DFT results

zinc-blende GaAs in F-43m, Br on As's site, in the growth that favours it most, with chemical potentials relative to the elements of -1.31 eV for Br and -0.9 eV for As / r²SCAN with HSE06 band edges (remark: not converged with the cell's size; not checked against measurements) / formation energy with Fermi level at valence band top (charge +1): 1.51 eV
BN in F-43m, phosphorus interstitial (P_i), optimal growth conditions for doping, P at 0 eV on a chemical-potential scale where the pure element is 0 / r²SCAN with HSE06 band edges (remark: a lower state may be missing; an unsure finite-size correction; the guest may have taken a host atom's site; not checked against measurements) / formation energy with Fermi level at valence band top (charge +3): 8.01 eV